SiFI3 on the Co/Si-terminated (110) surface of CoSi2 was studied in r2SCAN+rVV10//rev-vdW-DF2 (remark: the same calculation in rev-vdW-DF2 missed its lab check), where its binding energy to the surface (negative if bound) equals -1.15 eV and its formation energy relative to HF(g), SiH4(g), HI(g) and H2(g) equals -4.48 eV.

Within optB88-vdW//rev-vdW-DF2, Ru(dmpd)2 adsorbed on Ru(0001) precovered with 5.0 O per nm² (1.59 nm² cell, dmpd: 2,4-dimethylpentadienyl) (remark: the same calculation in rev-vdW-DF2 missed its lab check on clean surfaces) is found to have a binding energy to the surface (negative if bound) of -1.28 eV and a change in adsorption energy relative to the clean surface (positive = weaker binding) of 0.13 eV.

Within RPBE//rev-vdW-DF2, an adsorbed I atom on the Si-terminated NiSi2(111) surface precovered with 5.2 CH2CHCH2/nm² (slab area 1.15 × 10⁻¹⁴ cm² per cell) (remark: the same calculation in rev-vdW-DF2 missed its lab check on clean surfaces; the surface itself rearranges; the layer has a lower arrangement that the search missed; the search may have missed a lower arrangement of the layer) is found to have a binding energy to the surface (negative if bound) of -1.24 eV and a change in adsorption energy relative to the clean surface (positive = weaker binding) of 0.83 eV.

Mo(C6H6)2 adsorbed on the Mo(110) surface precovered with 4.6 × 10^14 O atoms/cm² (slab area 1.75 × 10⁻¹⁴ cm² per cell) was studied in RPBE//rev-vdW-DF2 (remark: the same calculation in rev-vdW-DF2 missed its lab check on clean surfaces), where its binding energy to the surface (negative if bound) equals 0.08 eV.